First-principles data

formula  case  functional  remark  result
T-phase (P42/nmc) ZrO2 (112) film with 8 layers of metal ions and vacuum on both sides  hkl in the 3.6 × 3.6 × 5.2 Å cell setting, 3 H2O/37 Å² adsorbed on each face  r2SCAN+rVV10  not checked against measurements; it may have no barrier to the lower form; only metastable  mean Bader charge of the cations in cation layer 1, counted inward from the surface and averaged over the two faces 2.69 e; mean Bader charge of the cations in cation layer 2, counted inward from the surface and averaged over the two faces 2.69 e; mean Bader charge of the cations in cation layer 3, counted inward from the surface and averaged over the two faces 2.69 e; mean Bader charge of the cations in cation layer 4, counted inward from the surface and averaged over the two faces 2.68 e
a free-standing (110) film of 16 cation layers cut from polar orthorhombic (Pca21) HfO2  polar axis c, bare  r2SCAN+rVV10  not checked against measurements  mean Bader charge of the cations in cation layer 1, counted inward from the surface and averaged over the two faces 2.57 e; mean Bader charge of the cations in cation layer 2, counted inward from the surface and averaged over the two faces 2.65 e; mean Bader charge of the cations in cation layer 3, counted inward from the surface and averaged over the two faces 2.66 e; mean Bader charge of the cations in cation layer 4, counted inward from the surface and averaged over the two faces 2.66 e; mean Bader charge of the cations in cation layer 5, counted inward from the surface and averaged over the two faces 2.66 e; mean Bader charge of the cations in cation layer 6, counted inward from the surface and averaged over the two faces 2.66 e
slab model of the monoclinic Hf0.5Zr0.5O2 (100) surface (P21/c, free-standing, 6 cation layers)  alternating Hf and Zr planes, 1×2 supercell, clean surfaces  r2SCAN+rVV10  not checked against measurements  mean Bader charge of the cations in cation layer 1, counted inward from the surface and averaged over the two faces 2.57 e; mean Bader charge of the cations in cation layer 2, counted inward from the surface and averaged over the two faces 2.65 e; mean Bader charge of the cations in cation layer 3, counted inward from the surface and averaged over the two faces 2.66 e
isolated TiO2(001) slab of 4 cation planes built from the α-PbO2-like Pbcn phase  bare slab, Miller indices for a 4.5 × 5.5 × 4.9 Å cell  r2SCAN+rVV10  not checked against measurements  mean Bader charge of the cations in cation layer 1, counted inward from the surface and averaged over the two faces 2.29 e; mean Bader charge of the cations in cation layer 2, counted inward from the surface and averaged over the two faces 2.34 e